DFT results

At the r2SCAN level, O solute at the Σ3 (111)[11̄0] STGB in fcc Rh (most stable interstitial segregation site, A = 0.75 nm² per solute atom) (remark: this method missed its lab check) shows a segregation energy from an interstitial site in bulk Rh (negative if bound) of -0.04 eV.
At the RPBE level, the Rh(111)/bcc Ta(110) CSL heterointerface containing N (areal solute density 1/0.75 nm⁻², commensurate 6:5 surface cells, θ = 19.5°, ε(Ta) = -0.4%, -2.4%) (remark: not checked against measurements; an idealized interface, with no sites tried inside the Ta) shows a segregation energy from an interstitial site in bulk Rh (negative if bound) (most stable site) of -3.28 eV.
At the r2SCAN level, N at the coincidence interface of Rh(111) with N-terminated wurtzite AlN(000-1) (lowest-energy interstitial site, 1 solute per 0.75 nm², 4:3 surface-cell coincidence, twist 30°, AlN strain -0.1% and -0.1%) (remark: not checked against measurements; an idealized interface, with no sites tried inside the AlN) shows a segregation energy from an interstitial site in bulk Rh (negative if bound) of -0.39 eV.
At the RPBE level, H at the Rh(111)/TaN(0001) coincidence interface with Ta-terminated WC-type TaN (one solute atom per 1.00 nm², with TaN strained 1.5% and 1.5% to fit a 16:13 surface-cell match at 13.9° rotation) (remark: not checked against measurements; an idealized interface, with no sites tried inside the TaN) shows a segregation energy from an interstitial site in bulk Rh (negative if bound) (most stable site) of -0.41 eV.
At the RPBE level, interfacial O at coincident Rh(111)/Ti(0001) (areal solute density 1/1.00 nm⁻², commensurate 16:13 surface cells, θ = 13.9°, ε(Ti) = 1.6%, 1.6%) (remark: not checked against measurements; an idealized interface, with no sites tried inside the Ti; a lower structure may exist) shows a segregation energy from an interstitial site in bulk Rh (negative if bound) (most stable site) of -5.45 eV.
According to rev-vdW-DF2, C at the Rh(111)/bilayer graphene coincidence interface (solute coverage of one atom per 0.81 nm², surface unit cells matched 13:16, relative rotation 13.9°, -1.6% and -1.6% strain on graphene) (remark: not checked against measurements; an idealized interface, with no sites tried inside the graphene) has a segregation energy from an interstitial site in bulk Rh (negative if bound) (most stable site) of -0.41 eV.
At the PBEsol level, the B atom at the coherent Rh/Ru interface with Rh(111) ∥ Ru(0001) (areal solute density 1/0.75 nm⁻², commensurate 1:1 surface cells, θ = 0°, ε(Ru) = -0.6%, -0.6%) (remark: not checked against measurements; an idealized interface, with no sites tried inside the Ru) shows a segregation energy from an interstitial site in bulk Rh (negative if bound) (most stable site) of -0.07 eV.
At the r2SCAN level, H segregant at the N-terminated Rh(111)/TiN(111) coincidence interface (lowest-energy interstitial site, 1 solute per 1.00 nm², 16:13 surface-cell coincidence, twist 13.9°, TiN strain -0.4% and -0.4%) (remark: not checked against measurements; an idealized interface, with no sites tried inside the TiN) shows a segregation energy from an interstitial site in bulk Rh (negative if bound) of -0.03 eV.
According to r2SCAN, H at the coincidence interface of Rh(111) with β-Si3N4(0001) (one solute atom per 1.56 nm², matched at 25:3 surface cells, rotated by 30°, Si3N4 strained by 2% and 2%) (remark: not checked against measurements; an idealized interface, with no sites tried inside the Si3N4) has a segregation energy from an interstitial site in bulk Rh (negative if bound) (most stable site) of -0.74 eV.
According to r2SCAN, H segregant at the O-terminated Rh(111)/SiO₂(0001) coincidence interface (SiO₂ as α-quartz) (lowest-energy interstitial site, 1 solute per 0.81 nm², 13:4 surface-cell coincidence, twist 13.9°, SiO₂ strain -1.5% and -1.5%) (remark: not checked against measurements; an idealized interface, with no sites tried inside the SiO2) has a segregation energy from an interstitial site in bulk Rh (negative if bound) of -1.25 eV.